{"formula": "PdAuSnBi", "sg": "P3m1", "case": "(11-20) surface, 4.3 Å film", "xc": "HSE06", "density of states within about 0.2 eV of the Fermi energy [states/eV per atom]": 0.419}
{"formula": "Ba-Mg-Pt compound Ba2Mg3Pt2", "sg": "C2/m, monoclinic", "case": "(110) surface, 8.0 Å thick", "xc": "PBEsol", "γ_surf [J m⁻²]": 0.83}
{"formula": "silver copper gallium selenide (AgCuGa2Se4)", "sg": "I-4, tetragonal", "xc": "SevenNet-0 (machine-learned potential)", "elastic stiffness constant C44 [GPa]": 22.62, "Poisson's ratio (Hill)": 0.357, "longitudinal sound velocity vl (polycrystalline) [km s⁻¹]": 3.716, "polycrystalline transverse sound velocity [km s⁻¹]": 1.750, "elastic-constant Debye temperature TD [K]": 202.8}
{"formula": "Rh-Pt compound RhPt3", "sg": "I4/mmm, tetragonal", "case": "(100) surface, 7.8 Å thick", "xc": "r2SCAN+SOC", "remark": "doubtful: it includes the strain energy of another functional's geometry", "γ_surf [J m⁻²]": 2.16}
{"formula": "Pd-Ni-Sn compound PdNiSn", "sg": "P21/m, monoclinic", "case": "(100) surface, 7.7 Å thick", "xc": "r²SCAN", "γ_surf [J m⁻²]": 1.36}
{"formula": "La2Ni3AlGe4", "sg": "C222", "case": "In substituting for Ge (site 1 of 3), 1 in 12", "xc": "MACE-MPA-0 (machine-learned potential)", "substitutional energy [eV]": 0.85}
{"formula": "AgAlTe2", "sg": "I-42d", "xc": "optB86b-vdW", "computed band gap [eV]": 1.14, "measured": "band gap = 2.35 eV (chalcopyrite)"}
{"formula": "Cr3Si-type trimolybdenum silicide", "case": "Al at the Mo position, 1 in every 24 substituted", "xc": "r2SCAN+D3(BJ)-ATM", "density of states within about 0.4 eV of the Fermi energy [states/eV per atom]": 0.460}
{"formula": "Mg2Ga3AlO8", "sg": "R3m", "case": "neutral O vacancy (next to 2 Ga and 2 Mg), 28-atom cell", "xc": "SCAN0", "computed largest energy gap near the Fermi level [eV]": 4.096, "computed energy gap between occupied and unoccupied states [eV]": 4.096}
{"formula": "Hf6HgBi2", "sg": "P-62m", "xc": "PBEsol", "E_form [eV/atom]": -0.15}
{"formula": "Ti-Cr-Ga compound Ti2CrGa2", "sg": "P4/mbm, tetragonal", "xc": "PBEsol", "atomic volume [Å^3/atom]": 15.0}
{"formula": "rubidium gadolinium telluride (RbGdTe4)", "sg": "P4/nbm, tetragonal", "xc": "PBEsol", "remark": "doubtful", "largest local spin magnetic moment μ_spin [μ_B]": 6.960}